Computed values

Crystal	Space group	Case	Functional	Remark	Result	expt.
Be-Ti co-doped wurtzite GaN with 4.17% Be and 4.17% Ti on the cation sites	-	zero stress, one Ga44Be2Ti2N48 special quasirandom structure (SQS)	HSE06	not checked against measurements	unit-cell parameter a 3.176 angstrom; c-axis lattice parameter 5.152 angstrom	-
polar o-HfO2 with 12.5% of the cations replaced by In and 3.12% of the O sites left vacant as compensation	-	zero stress, one Hf28In4O62 special quasirandom structure (SQS)	PBEsol	not checked against measurements	unit-cell parameter a 5.231 angstrom; lattice parameter b 5.042 angstrom; c-axis lattice parameter 5.073 angstrom	-
the 180° domain wall on (10-10) in wurtzite Al0.796B0.204N	-	the zigzag inversion boundary IDB*, one random arrangement of 216 sites	r2SCAN+rVV10	-	single-domain lattice parameter a 3.002 angstrom; single-domain lattice constant c 4.809 angstrom	-
rock salt AlN with B on 12.5% of the cation sites	-	stress-free, one quasi-random Al42B6N48 cell	PBEsol	not checked against measurements	unit-cell parameter a 4.054 angstrom	-
Zn-Ta co-doped wurtzite AlN with 16.7% Zn and 8.33% Ta on the cation sites	-	zero stress, one Al36Zn8Ta4N48 special quasirandom structure (SQS)	r2SCAN	not checked against measurements	unit-cell parameter a 3.165 angstrom; c-axis lattice parameter 5.051 angstrom	-
wurtzite AlN with Sc on 50% of the cation sites	-	(0001) film at -2% biaxial strain, one quasi-random Al24Sc24N48 cell	r2SCAN	not checked against measurements	unit-cell parameter a 3.309 angstrom; c-axis lattice parameter 5.067 angstrom	-
Au4Sc	No. 87	-	r2SCAN	-	a-axis lattice constant 6.608 angstrom; c-axis lattice parameter 4.056 angstrom	-
cubic (zinc blende) GaN with 18.8 cation% substitutional Be and compensating N vacancies (6.25% of N sites)	-	zero stress, one Ga39Be9N45 special quasirandom structure (SQS)	PBEsol	not checked against measurements	unit-cell parameter a 4.436 angstrom	-
GaN (wurtzite), Y content 8.33% of cation sites	-	(0001) thin film under -1% biaxial strain, one quasirandom Ga44Y4N48 supercell	r2SCAN+rVV10	not checked against measurements	unit-cell parameter a 3.199 angstrom; c-axis lattice parameter 5.245 angstrom	-
layered Ruddlesden-Popper perovskite Sr3Hf2O7	-	(001) film at 0% biaxial strain, space group Cmc21, the ideal Ruddlesden-Popper cell's axes a ≤ b	LDA	not checked against measurements	cell parameter a 4.045 angstrom; b 4.045 angstrom; c-axis lattice constant 20.567 angstrom; formula unit volume Vfu 168.23 Å³; average M–X–M angle between connected octahedra 157.3 deg	-
Ru2Sc	No. 194	-	r2SCAN	-	a-axis lattice constant 5.0948 angstrom; c-axis lattice parameter 8.611 angstrom	a = 5.195, c = 8.525 Å (MgZn2 type (C14))
GaN (wurtzite)	-	(0001) film, equibiaxial strain +2% (tensile positive)	LDA	not checked against measurements	unit-cell parameter a 3.216 angstrom; c-axis lattice parameter 5.091 angstrom	-
TiO2:Y (rutile, 2 Y_Ti + 1 V_O in 8 f.u.)	-	min-energy config. found, (001) film, +2% biaxial strain, SG Imm2, ideal rutile axes, a ≤ b	LDA	not checked against measurements	cell parameter a 4.798 angstrom; b 4.798 angstrom; c-axis lattice constant 3.064 angstrom; formula unit volume Vfu 35.08 Å³; maximum angular distortion of the unit cell from 90° 5.9 deg	-
Al0.75Sc0.25N:Zr with compensating cation vacancies, layered hexagonal with the layers fixed flat, cation-site fractions 6.25% Zr and 2.08% vacant	-	zero stress, one Al32Sc12Zr3N48 special quasirandom structure (SQS)	PBEsol	not checked against measurements	unit-cell parameter a 3.432 angstrom; c-axis lattice parameter 4.292 angstrom	-
layered hexagonal (held flat) AlN with Mg on 4.17% of the cation sites and Zr on 4.17% of the cation sites	-	stress-free, one quasi-random Al44Mg2Zr2N48 cell	r2SCAN+rVV10	not checked against measurements	unit-cell parameter a 3.321 angstrom; c-axis lattice parameter 4.178 angstrom	-
polar o-Hf0.5Zr0.5O2 with 3.12% of the cations replaced by Ba and 1.56% of the O sites left vacant as compensation	-	(111) thin film under +1% biaxial strain, one quasirandom Zr16Hf15BaO63 supercell	PBEsol	not checked against measurements	unit-cell parameter a 5.284 angstrom; lattice parameter b 5.060 angstrom; c-axis lattice parameter 5.097 angstrom	-
Al0.67Sc0.33N (wurtzite), La content 16.7% of cation sites	-	(0001) thin film under -1% biaxial strain, one quasirandom Al24Sc16La8N48 supercell	r2SCAN	not checked against measurements	unit-cell parameter a 3.389 angstrom; c-axis lattice parameter 5.233 angstrom	-
wurtzite GaN with Lu on 8.33% of the cation sites	-	(0001) film at +2% biaxial strain, one quasi-random Ga44Lu4N48 cell	LDA	not checked against measurements	unit-cell parameter a 3.259 angstrom; c-axis lattice parameter 5.101 angstrom	-
TiO2:Al (rutile, 2 Al_Ti + 1 V_O in 16 f.u.)	-	min-energy config. found, (110) film, 50% of full strain to SnO2 lattice, SG Cm, ideal rutile axes, a ≤ b	r2SCAN+rVV10	not checked against measurements; the rutile cell can't hold a distortion that may lower it; for one orientation of the dopants	cell parameter a 4.566 angstrom; b 4.566 angstrom; c-axis lattice constant 3.071 angstrom; formula unit volume Vfu 32.00 Å³; maximum angular distortion of the unit cell from 90° 1.2 deg	-
Zn-Si co-doped wurtzite AlN with 16.7% Zn and 16.7% Si on the cation sites	-	(0001) thin film under -1% biaxial strain, one quasirandom Al32Zn8Si8N48 supercell	r2SCAN	not checked against measurements	unit-cell parameter a 3.072 angstrom; c-axis lattice parameter 5.032 angstrom	-
antifluorite PRh2	-	-	RPBE	-	a-axis lattice constant 5.576 angstrom	a = 5.502 Å (anti-fluorite, 298 K)
Mg-doped rocksalt GaN with 6.25% cation substitution and charge-compensating vacancies on 2.08% of the nitrogen sites	-	zero stress, one Ga45Mg3N47 special quasirandom structure (SQS)	r2SCAN+rVV10	not checked against measurements	unit-cell parameter a 4.221 angstrom	-
polar Pca2₁ Hf0.5Zr0.5O2 with cation-site fractions of 6.25% Ca and 6.25% W	-	zero stress, one Hf14Zr14Ca2W2O64 special quasirandom structure (SQS)	HSE06	not checked against measurements	unit-cell parameter a 5.264 angstrom; lattice parameter b 5.055 angstrom; c-axis lattice parameter 5.084 angstrom	-
rock-salt Zn0.67Mg0.33O with 8.33% Y substitution and 4.17% compensating cation vacancies (both per cation site)	-	zero stress, one Zn26Mg16Y4O48 special quasirandom structure (SQS)	PBEsol	not checked against measurements	unit-cell parameter a 4.306 angstrom	-